First-principles data

Compound  Functional  Remark  Work of separation [J/m²]
cubic AuZn(110)/orthorhombic indium monosulfide (010), lattice match 3  r2SCAN+rVV10  this method failed a lab check: work of separation  1.36